{"compound": "amorphous oxide of In and Ga in the atomic ratio 3:1", "system": "O atom (bonded to 3 In; 3.56 Å from the defect) at interstitial H (charge -1; as H on metal; nearest metals Ga at 1.6 Å, In at 2.4 Å, In at 3.1 Å, In at 3.3 Å and Ga at 3.6 Å)", "method": "DFT (r2SCAN)", "remark": "such values missed their lab check; a learned potential made the glass; usually not the lowest form at this charge; includes a lasting rearrangement of the glass", "¹⁷O quadrupolar coupling constant C_Q [MHz]": 5.31, "electric field gradient asymmetry parameter": 0.49}